DFT results

RhAl in Pm-3m, randomly placed Mg atoms on Al sites, 25.0 per 100 lattice sites, or 50% of the Al sites by PBEsol -> shortest distance from Al to the nearest Al 3.00 Å, shortest distance from Al to the nearest Mg 2.97 Å, shortest distance from Al to the nearest Rh 2.50 Å, shortest distance from Mg to the nearest Mg 2.94 Å, shortest distance from Mg to the nearest Rh 2.57 Å, shortest distance from Rh to the nearest Rh 2.82 Å